Computed values

SrPtGa (P-6m2), (11-20) surface, 6.5 Å film
functional: DFT-PBEsol
electron work function: 3.33 eV

orthorhombic Cu1 In2 Ni5 (Amm2, No. 38)
functional: DFT-r2SCAN
density: 9.506 g/cc
average nearest-neighbor distance ⟨d_NN⟩: 2.521 Å
lattice parameter a: 4.209 Å
b lattice parameter: 5.357 Å
lattice constant c: 9.089 Å
average bond length from Cu to its 12 closest atoms: 2.622 Å

tetragonal Cs1 Nb1 Te4 Tl2 (I-42m, No. 121)
functional: HLE16
calculated lowest direct bandgap: 1.748 eV

tetragonal Ge1 Ni6 Ti1 (P4/mmm, No. 123)
functional: DFT-HSE06
DOS within ~0.4 eV of E_F: 0.264 states/eV per atom

Y2Ni4Ge3Si (P-4m2)
functional: DFT-HSE06
DOS within ~0.4 eV of E_F: 0.382 states/eV per atom

tetragonal Co2 Ni4 Zr1 (I4/mmm, No. 139)
functional: EAM (force field)
elastic stiffness c44: 36.55 GPa
Poisson's ratio from the Hill-averaged bulk and shear moduli: 0.359
polycrystalline longitudinal elastic wave velocity v_l: 5.172 km s⁻¹
S-wave velocity of the polycrystalline material: 2.426 km s⁻¹
θ_D^el: 353.7 K

Co2ZnGe (P4/mmm), (110) surface, 10.0 Å film
functional: HISS
calculated E_gap: 0.00 eV

LaCu4In (F-43m)
functional: DFT-HSE06
calculated largest gap near E_F: 0.425 eV
calculated occupied-unoccupied gap: 0.425 eV

BaGa4O7 (Pmn21), Al substituting for Ga (site 1 of 2), 1 in 16
functional: DFT-PBEsol
energy of substitution: -2.79 eV

HfTa2SnSe8 (P2/m)
functional: PET-MAD-S 1.6 (machine-learned potential)
remark: doubtful: it includes the strain energy of another functional's geometry
enthalpy of formation: -0.93 eV atom⁻¹

hexagonal Ge1 Zr2 (P-62m, No. 189)
functional: PET-OMAD-S (machine-learned potential)
elastic stiffness c44: 63.30 GPa
Poisson's ratio from the Hill-averaged bulk and shear moduli: 0.304
polycrystalline longitudinal elastic wave velocity v_l: 5.101 km s⁻¹
S-wave velocity of the polycrystalline material: 2.705 km s⁻¹
θ_D^el: 333.3 K

rhombohedral Ag1 Pd4 Sc3 (R-3m, No. 166), Ni at the Pd position (next to 3 Ag, 6 Pd and 5 Sc), site fraction 1/16
functional: PET-OMat-S (machine-learned potential)
energy of substitution: 0.85 eV